{"formula": "Hf-Zr-Cu compound HfZr₃Cu₂", "sg": "#99", "xc": "r2SCAN+rVV10", "formation energy from the elements [eV per atom]": -0.14}
{"formula": "GaAl₄PAs₄", "sg": "#44", "case": "at 3 GPa", "xc": "HSE06 hybrid DFT", "calculated E_g^dir [eV]": 2.134}
{"formula": "CuCNO", "sg": "#186", "xc": "r2SCAN+D3(BJ)", "calculated energy band gap [eV]": 1.78}
{"formula": "MgRh2Si", "sg": "Fm-3m", "xc": "WC", "calculated energy band gap [eV]": 0.00}